First-principles data

Within MS2, Bi2Ag2Ba2SeS5 (Pm, No. 6) (remark: doubtful: it includes the strain energy of another functional's geometry) is found to have an enthalpy of mixing ΔH_mix from the P21/m end members BaAgBiSe3 and BaAgBiS3 of 3.671 meV per atom. Within PBEsol+D3, Bi2Ag2Ba2Se5S (Pm, No. 6) (remark: doubtful: it includes the strain energy of another functional's geometry) is found to have an enthalpy of mixing ΔH_mix from the P21/m end members BaAgBiSe3 and BaAgBiS3 of 3.244 meV per atom.